Compound	Case	Theory	Remark	BE(F 1s) relative to E_vac of the surface prior to adsorption (single-line experimental calibration) [eV]
bare monoclinic HfO2(001)	F atom (bonded to C; F-C 1.43 Å; one of 2 alike) of intact adsorbed hexafluorobutadiene, coverage 0.95 per nm²	PBEsol ΔSCF on r2SCAN+rVV10 geometries	its lab check passed, but had no case like this; the surface is metastable, as it has a lower form; at best metastable, as a reacted form is lower; a bond of the surface opens	691.37